Computed values

According to DFT (r2SCAN), zinc blende Al0.67Sc0.33N with Ga on 50% of the cation sites (stress-free, one quasi-random Ga24Sc16Al8N48 cell) has a unit-cell edge length a of 4.602 angstrom.
At the DFT (r2SCAN) level, interstitial H (charge 0; as H on metal; nearest metals Zn at 1.8 Å, In at 2.0 Å, Zn at 3.1 Å, In at 3.1 Å and Zn at 3.1 Å) in amorphous In-Ga-Zn-O (In:Ga:Zn = 4:2:3) (remark: not checked against measurements; a learned potential made the glass; the structure isn't a minimum in HSE06; this form is never the stable one in HSE06) shows a standard deviation of the complete electron paramagnetic resonance line shape from hyperfine coupling to indium, gallium and hydrogen nuclei of 16.9 mT, a standard deviation of the full EPR spectrum due to In, Ga and H hyperfine splittings excluding the largest-contributing nucleus of 13.1 mT and a spin delocalization (participation ratio, fraction of the ~170-atom cell) of 0.046.
According to HSE06 on r2SCAN geometries, an In atom (bonded to 5 O; 2.59 Å from the defect) at interstitial H (charge +1; as a hydroxyl; nearest metals In at 2.6 Å, In at 2.6 Å, In at 2.6 Å, In at 3.1 Å and In at 3.5 Å) in glassy In₂O₃ (remark: such values missed their lab check, which had only other elements; a learned potential made the glass) has a ¹¹⁵In nuclear quadrupole coupling constant (C_Q) of 185 MHz.
At the DFT (r2SCAN) level, an ordered alloy with In substituting for 1 of 2 Ga atoms in gallium mononitride (P6₃mc) (wurtzite structure, neutral GaInN2 cell of symmetry P3m1, In fills whole (0001) planes, in shear on (10-10) along [-12-10], other stresses relaxed) (remark: on a k-mesh that may miss the band edges) shows a theoretical HOMO–LUMO gap under 17.5% shear strain (zero if the impurity introduces free carriers) of 0.37 eV, a theoretical HOMO–LUMO gap under 21% shear strain (zero if the impurity introduces free carriers) of 0.38 eV, a theoretical HOMO–LUMO gap under 24.5% shear strain (zero if the impurity introduces free carriers) of 0.40 eV, a theoretical HOMO–LUMO gap under 28% shear strain (zero if the impurity introduces free carriers) of 0.44 eV and a theoretical HOMO–LUMO gap under 31.5% shear strain (zero if the impurity introduces free carriers) of 0.49 eV.
According to r2SCAN+rVV10, a surface Ru atom (bonded to 6 Al and 4 Ru, and to N of the adsorbate; 0.2 Å above the adsorbate-free surface's top heavy atom) beside intact adsorbed NMe3 on clean (110)-oriented RuAl surface (coverage 1.00 per nm²) has a minimum bond distance r_min(Ru–Al) of 2.58 angstrom, a d_max(Ru–Al) of 2.70 angstrom, a minimum bond distance r_min(Ru–Ru) of 3.00 angstrom, a max. Ru-Ru bond distance of 3.11 angstrom and a ruthenium–nitrogen bond distance to the adsorbate of 2.34 angstrom.
At the RPBE//rev-vdW-DF2 level, CCCCC(ads) → CCC(ads) + C2(ads) on Mo(321) (remark: not checked against measurements) shows a reaction energy with each species adsorbed separately of -0.59 eV.
At the DFT (r2SCAN) level, InGaZnO4 (R3m) with Hf on 6.25% of the Ga sites (7.7×10²⁰ cm⁻³) (crystal with Ga and Zn in separate layers, periodic array of neutral dopants, at the undoped r2SCAN lattice, no spin-orbit coupling) (remark: not checked against measurements) shows an E_F − E_C (undoped host with the same number of electrons in jellium) of 1.003 eV.
According to DFT (r2SCAN), an O atom (bonded to 3 Ga; 3.78 Å from the defect) at interstitial H (charge +1; as a hydroxyl; nearest metals Ga at 2.4 Å, Ga at 2.4 Å, Ga at 2.7 Å, Ga at 2.8 Å and Ga at 3.0 Å) in amorphous indium gallium oxide with an atomic In:Ga ratio of 1:2 (remark: not checked against measurements; a learned potential made the glass; includes a lasting rearrangement of the glass; without the cell's charged background, about 0.2 eV higher per unit of positive charge; with the core hole its sign may differ) has an initial-state O 1s core-level shift (CLS) from the mean O binding energy in the defect-free film of 0.00 eV and a change in the atom's initial-state O 1s binding energy on introducing the defect of -0.02 eV.
At the r2SCAN ΔSCF on r2SCAN+rVV10 geometries level, an O atom (bonded to Mo) of intact adsorbed MoO2Cl2 on clean (-111)-oriented monoclinic ZrO₂ surface (coverage 0.75 per nm²) (remark: its lab check passed, but had no case like this; at best metastable, as a reacted form is lower) shows an E_B(O 1s) (adsorbate-free surface E_vac = 0, calibrated to one experimental line) of 535.91 eV, an O 1s core-level shift with respect to the substrate line of 0.76 eV, a ΔBE_initial(O 1s) vs. substrate peak of 0.96 eV and a final-state (screening) contribution to the O 1s binding energy shift from the substrate line of -0.20 eV.
According to detailed balance with unit sticking on RPBE//rev-vdW-DF2, AlH(CH₃)Cl on the γ-TiAl(110) surface terminated by Al (remark: the same calculation in rev-vdW-DF2 missed its lab check on binding energies) has a log10 of the desorption rate constant in s⁻¹ at 200 °C of 5.7, a log10 of the desorption rate constant in s⁻¹ at 300 °C of 7.7 and a log10 of the desorption rate constant in s⁻¹ at 400 °C of 9.1.
At the LAK + Landauer transport level, the Σ19 (116)[1-10] symmetric tilt grain boundary in bcc Nb (remark: the same calculation in r2SCAN missed its lab check) shows a RA of 0.683 fΩ m², a R̄ of 56.5 % and an area-normalised Landauer conductance, G/A of 0.8275 ×10¹⁵ S/m².
At the r2SCAN + harmonic transition-state theory level, O vacancy near the amorphous Al₂O₃/amorphous In₃GaZn₂O₈ interface (1.4 Å into the amorphous Al2O3 from interface 2, total charge +1, reaction: H in the O vacancy → the vacancy + H on a nearby anion) (remark: one path at one site in one model; only H's modes are counted; no tunnelling; not checked against measurements) shows a forward-rate isotope ratio, H over D, at T = 125 °C of 1.6 and a forward-rate isotope ratio, H over D, at T = 400 °C of 1.5.